When an In atom (bonded to 5 O; 3.95 Å from the defect) at interstitial H (charge -1; as a hydroxyl; nearest metals Ga at 2.4 Å, Zn at 2.8 Å, In at 2.9 Å, Ga at 3.0 Å and Ga at 3.2 Å) in reduced-density amorphous InGaZnO4 (ρ = 5.24 g cm⁻³) is calculated with DFT-r2SCAN (remark: not checked against measurements; a learned potential made the glass; it may ionize in a larger cell; metals trap two of the electrons, and in HSE06 such forms are almost never as stable as charge +1; includes a lasting rearrangement of the glass; without the cell's charged background, about 0.2 eV higher per unit of positive charge; with the core hole its sign may differ), the initial-state In 1s binding-energy shift (relative to its element's mean in the defect-free film) is 0.51 eV and the initial-state In 1s binding-energy shift (relative to the same atom without the defect) is 0.07 eV.